Computed values

## VGe2 (I4/mmm), at 3 GPa
DFT-PBE results
N(E) within ~0.2 eV of EF: 0.439 states/eV per atom
⟨vF⟩: 4.755 10⁵ m/s

## bismuth-V
DFT (r2SCAN) results
N(E) within ~0.2 eV of EF: 0.647 states/eV per atom
⟨vF⟩: 13.73 10⁵ m/s

## Cu2PdSn (Fm-3m)
WC results
N(E) within ~0.2 eV of EF: 0.325 states/eV per atom
⟨vF⟩: 9.888 10⁵ m/s

## LiMgGa2Ge2 (P3m1)
DFT (LDA) results
N(E) within ~0.2 eV of EF: 0.292 states/eV per atom

## W (Im-3m)
optB86b-vdW results
N(E) within ~0.2 eV of EF: 0.462 states/eV per atom
⟨vF⟩: 8.248 10⁵ m/s
G_Hill: 151.2 GPa
Young's modulus E in the Hill approximation: 392.2 GPa
second-order elastic constant C11: 543.8 GPa
second-order elastic constant C12: 211.4 GPa
measured: shear modulus = 150 GPa (soft), Young's modulus = 407 GPa (bcc, 298 K), C11 = 501 GPa (bcc, single crystal, 298 K), C12 = 198 GPa (cubic, single crystal, 293 K)

## Li2PdIn (F-43m), +1.5% [111] uniaxial strain
DFT-PBE results
N(E) within ~0.2 eV of EF: 0.370 states/eV per atom
⟨vF⟩: 8.858 10⁵ m/s

## Li2PtGa (F-43m)
DFT (LDA) results
N(E) within ~0.2 eV of EF: 0.327 states/eV per atom
⟨vF⟩: 8.918 10⁵ m/s

## NbMoRu6 (P-6m2)
DFT-PBEsol results
N(E) within ~0.2 eV of EF: 1.240 states/eV per atom

## B2 HfCo (Pm-3m)
SCAN results
N(E) within ~0.2 eV of EF: 0.376 states/eV per atom
⟨vF⟩: 6.143 10⁵ m/s
degree of spin polarisation around EF: 51.54 %
maximum local spin moment: 1.428 Bohr magnetons

## FeSi-type chromium monosilicide
DFT (r2SCAN) results
N(E) within ~0.2 eV of EF: 0.967 states/eV per atom

## Pd3Au (Pm-3m), fixed Cu3Au cell
DFT-PBEsol results
remark: doubtful
N(E) within ~0.2 eV of EF: 1.086 states/eV per atom

## Co2MoVP4 (P-6m2), -1.5% [0001] uniaxial strain
DFT (LDA) results
N(E) within ~0.2 eV of EF: 0.460 states/eV per atom
E_strain: 2.916 meV per atom
σ (uniaxial, tension positive): -4.736 GPa